First-principles data

amorphous InGaZnO$_{4}$ quenched at 3 K/ps, O vacancy holding one H (charge 0; as H on metal; the missing O was bonded to 2 In and 1 Ga; nearest metals Ga at 1.7 Å, In at 2.0 Å, In at 2.4 Å, Ga at 3.3 Å and Zn at 3.4 Å)
functional: HSE06 on r2SCAN geometries
remark: not checked against measurements; a learned potential made the glass; it may ionize in a larger cell; this form is never the stable one in HSE06
standard deviation of the full EPR spectrum due to In, Ga and H hyperfine splittings: 101.9 mT
residual In, Ga and H hyperfine-induced ESR width without the dominant nucleus (SD of the full spectrum about its centre): 57.1 mT
fractional spin participation ratio in a supercell of approximately 170 atoms: 0.039

non-crystalline In–Ga–Zn oxide with [In]:[Ga]:[Zn] = 1:3:6, O vacancy holding one H (charge 0; as H on metal; the missing O was bonded to 1 In, 1 Ga and 1 Zn; nearest metals Ga at 2.1 Å, Zn at 2.2 Å, In at 2.2 Å, Zn at 3.3 Å and Zn at 3.5 Å)
functional: r2SCAN
remark: not checked against measurements; a learned potential made the glass; it may ionize in a larger cell; this form is never the stable one in HSE06
standard deviation of the full EPR spectrum due to In, Ga and H hyperfine splittings: 151.5 mT
residual In, Ga and H hyperfine-induced ESR width without the dominant nucleus (SD of the full spectrum about its centre): 20.0 mT
fractional spin participation ratio in a supercell of approximately 150 atoms: 0.023